| Formula | Space group | Case | measured | Theory | Remark | Result |
|---|---|---|---|---|---|---|
| Hf4ZrN5 | C2/m | H substituting for N (site 3 of 3), 1 in 15 | - | PBEsol | - | substitution energy 3.15 eV |
| TaMoCN | P-6m2 | (11-20) facet, t_film = 7.2 Å | - | PET-OMAD-S (machine-learned potential) | - | surface energy 1.45 J/m2 |
| D023 ZrAl₃ | I4/mmm | neutral interstitial C (Cᵢ), 40-atom supercell | - | LDA | - | density of states within about 0.4 eV of the Fermi level 0.286 states/eV per atom |
| Rb4B4Se5S7 | P1 | - | - | MS2 | doubtful: it includes the strain energy of another functional's geometry | formation energy -0.77 eV/atom |
| zinc-blende GaN | - | (110) facet, t_film = 8.0 Å | GaN (P63mc): electron affinity = 4.1 eV | PBE0@PBE | - | electron affinity 3.58 eV |
| TaNbCN | R3m | neutral interstitial B (Bᵢ), 28-atom supercell | - | PBE | - | density of states within about 0.4 eV of the Fermi level 0.307 states/eV per atom |
| MgCd₄HgSe₆ (magnesium cadmium mercury selenide) | Cm | - | - | PBEsol | - | hole mass (harmonic mean over directions) 0.178 m_e |
| W3Mo2 | C2/m | - | - | PBE | - | density of states within about 0.2 eV of the Fermi level 0.500 states/eV per atom |
| ordered Sn₀.₂₅Ge₀.₇₅S₀.₅Se₀.₅ | Pm | - | - | HSE06@PBE | - | computed widest gap near the Fermi level 1.471 eV; computed gap between filled and empty levels 1.471 eV |
| ordered Al₀.₅Ga₀.₅P₀.₅As₀.₅ | Pmc2₁ | (010) facet, t_film = 6.8 Å | - | PBEsol | - | surface energy 0.60 J/m2 |
| ordered Ge₀.₅Si₀.₅C | R3m | (11-20) facet, t_film = 9.5 Å | - | PBE | - | mean distance to the nearest neighbour 1.722 Å; distance between the film's outermost nuclei 8.434 Å; shortest distance between two atoms 1.342 Å |
| Si2CGe | P3m1 | - | - | PBE | - | lattice constant a 3.536 Å; lattice constant c 5.969 Å |
| RuNi intermetallic | R-3m | (11-20) facet, t_film = 9.1 Å | - | WC | - | density of states within about 0.2 eV of the Fermi level 1.778 states/eV per atom |
| TaW intermetallic | - | (100)-cut slab, with a thickness of about 11 Å | - | PBEsol | - | density of states within about 0.2 eV of the Fermi level 1.064 states/eV per atom |
| SnSb (tin antimonide) | P4/mmm | (100) facet, t_film = 18.6 Å | - | PBE | - | work function 4.21 eV |
| sulvanite-type Cu₃NbS₄ | - | neutral vacancy on the Nb sublattice (V_{Nb}), 32-atom simulation cell, with respect to the elemental phases | - | MACE-MPA-0 (machine-learned potential) | - | formation energy 5.77 eV |
| NbSiC2 | P63mc | - | - | LDA | - | density of states within about 0.2 eV of the Fermi level 0.429 states/eV per atom; shear modulus (Hill average) 83.14 GPa; Young's modulus (Hill average) 220.1 GPa; elastic constant C11 371.2 GPa; elastic constant C12 121.2 GPa; elastic constant C13 119.3 GPa |
| ZnSiO3 | C2/m | - | ZnSiO3 (phase not stated): formation enthalpy = -1262 kJ/mol | PBE | - | formation energy -2.06 eV/atom |
| GeSe₂ | Fdd2 | Ge-site Sb (Sb_{Ge}) (site 1 of 2), doped with 8.33% antimony | undoped GeSe2 (amorphous): optical gap = 2.2 eV (optical absorption) | WC | - | computed widest gap near the Fermi level 0.770 eV; computed gap between filled and empty levels 0.205 eV |
| Ga4AsPSb2 | Pm | Se substituting for P, 1 in 4 | - | LDA | doubtful: it includes the strain energy of another functional's geometry | substitution energy 0.26 eV |
| TiVSi4 | Amm2 | - | - | SevenNet-0 (machine-learned potential) | - | volume 13.6 Å³/atom |
| Sc2Ge2S5 | - | Br substituting for S (next to 3 Sc) in a sheet, 1 in 20 | - | PBEsol | doubtful: the moment doesn't fit the electron count, so bands are partly filled on this k-mesh | net spin moment of the cell 0.556 μB; largest spin moment on one atom 0.091 μB |
| ordered Ga₀.₈Al₀.₂P | Imm2 | - | - | r2SCAN+D3(BJ) | - | formation energy -0.56 eV/atom |
| HfSiO4 | Pmn21 | (100) surface, 6.0 Å film | bulk HfSiO4 (amorphous): band gap = 6.0 eV | r2SCAN | - | computed band gap 4.58 eV |
| marcasite-type RuAs₂ | - | (010) facet, t_film = 6.2 Å | - | PBEsol | - | surface energy 1.52 J/m2 |
| Re₃Al intermetallic | Cmcm | Al-site C (C_{Al}), 1 out of 6 | - | PBEsol | - | substitution energy 2.83 eV |
| RuCuAl₄ intermetallic | P4/mmm | neutral interstitial C (Cᵢ), 24-atom supercell | - | PBE | - | density of states within about 0.4 eV of the Fermi level 0.337 states/eV per atom |
| rock-salt PbTe | Fm-3m | neutral interstitial H (Hᵢ), 32-atom supercell, Te-rich conditions | - | SCAN | doubtful: it includes the strain energy of another functional's geometry | formation energy 1.66 eV |
| ordered LiSbSe₀.₅S₁.₅ | P1 | - | - | PBEsol | - | volume 20.6 Å³/atom |
| Cd₂HgF₆ (cadmium mercury fluoride) | Immm | - | - | PET-MAD-S 1.6 (machine-learned potential) | - | lowest optical phonon at the zone centre (negative if imaginary) 81.19 cm⁻¹ |
| wurtzite MgTe | P63mc | (11-20) surface, 20.5 Å film | - | PBEsol | - | electron affinity 3.38 eV |
| InGaO₃ (indium gallium oxide) | - | (100)-cut slab, slab thickness of about 13 Å, indexed in the ordered cell, In atoms nearest the surface replaced with Al | - | r2SCAN | - | electron affinity 4.21 eV |